DFT results

Ga2SiSe [I-42d] by r²SCAN -> vertical energy gap from the conduction band edge to the next band up 0.03 eV, closest approach in energy of the top valence band to the next lower band around the VBM 0.00 eV, minimum eigenvalue of the hole effective-mass tensor 0.45 m_0, hole effective mass in the heaviest direction 0.55 m_0, energy separation between the VBM and the opposite-spin valence band edge 0.00 eV, energy separation between the highest and second-highest valence bands at the VBM k-point 0.00 eV